Within DFT-PBEsol, Cu2 In1 Sb1 (R-3m) is found to have a mean atomic volume of 18.7 Å³ per atom.